Calculated properties

Q: What does rigid-ion Morse (force field) give for MgZnO2 in Pmc21?
A: The total-energy difference E − E(ordered P3m1) is -1.282 meV per atom.

Q: What does r²SCAN+D3(BJ) give for S1 Se3 Sn2 in #164 (P-3m1 ordered phase, 12% dissimilar pairs) (remark: doubtful: it includes the strain energy of another functional's geometry)?
A: The total-energy difference E − E(ordered P3m1) is 0.145 meV per atom.